Simulation summary

With DFT-HSE06, we obtain for Pt on Sr's site in cubic SrTiO3 [Pm-3m] (remark: this charge state isn't settled) a distance from the Pt atom to its nearest neighbour, O (charge +6) of 1.94 Å, a displacement of the Pt atom from the lattice site (charge +6) of 0.88 Å, a distance from the Pt atom to its nearest neighbour, O (charge +5) of 1.94 Å, a displacement of the Pt atom from the lattice site (charge +5) of 0.97 Å, a distance from the Pt atom to its nearest neighbour, O (charge +2) of 1.88 Å and a displacement of the Pt atom from the lattice site (charge +2) of 1.04 Å. With DFT-HSE06, we obtain for the Pt_Zr defect in zircon-type ZrSiO4 (remark: this charge state isn't settled) a distance from the Pt atom to its nearest neighbour, O (charge -1) of 2.02 Å, a displacement of the Pt atom from the lattice site (charge -1) of 0.42 Å, a distance from the Pt atom to its nearest neighbour, O (charge -2) of 2.10 Å, a displacement of the Pt atom from the lattice site (charge -2) of 0.00 Å, a distance from the Pt atom to its nearest neighbour, O (charge -3) of 2.22 Å and a displacement of the Pt atom from the lattice site (charge -3) of 0.06 Å.